* NiAl [Pm-3m], Ge migration by the vacancy mechanism, on Al's site, paired with a vacancy of Al: r2SCAN meta-GGA (remark: not checked against measurements; an upper bound; activation energies built on it missed their lab check) 3D migration barrier 2.10 eV, maximum saddle-point energy of the dopant-moving jumps, with the lowest dopant–vacancy pair as zero 1.58 eV
* monoclinic zirconium(IV) oxide [P21/c], vacancy-mediated N diffusion on the O sublattice, path: the lowest for long-range travel along one line, charge -1: DFT (PBEsol) (remark: not checked against measurements) migration energy barrier 2.45 eV